HSE06+BSE gives CaAcGaO4 in #107 a real part of the complex refractive index at 589 nm with excitonic effects of 2.128.

r²SCAN predicts that NiCu2 in P-3m1 (+2.25% uniaxial strain along [11-20]) has a DOS within ~0.2 eV of E_F of 0.574 states/eV per atom, an avg. Fermi velocity v_F of 4.939 10⁵ m/s, a strain energy of 3.502 meV per atom and a uniaxial normal stress (compression negative) of 4.057 GPa.

HSE06+D3 predicts that LaFClI in #160 (+1.5% biaxial strain in the (0001) plane) (remark: without LO-TO splitting) has a highest optical phonon frequency at Γ of 274 1/cm.

GGA-PBEsol predicts that HfZrMoCu in P4mm has a DOS within ~0.2 eV of E_F of 0.863 states/eV per atom, an avg. Fermi velocity v_F of 3.822 10⁵ m/s, a polycrystalline shear modulus in the Voigt-Reuss-Hill approximation of 49.69 GPa, an E_VRH of 133.6 GPa, a stiffness matrix element C11 of 228.7 GPa and a stiffness matrix element C12 of 126.6 GPa.

LDA predicts that Hf3Co3Ni3In2Ga in #44 (remark: doubtful: it includes the strain energy of another functional's geometry) has a mixing energy relative to HfCoNiIn and HfCoNiGa in the F-43m structure of 11.89 meV per atom.

HSE gives BaSrCaSeO6 in #216 a calculated E_gap of 4.62 eV.

r²SCAN gives MgAuGaSe3 in #8 a V/N of 25.2 Å^3/atom.

GGA-PBEsol predicts that CsYHgSe3 in #63 (remark: without LO-TO splitting) has a highest optical phonon frequency at Γ of 202 1/cm.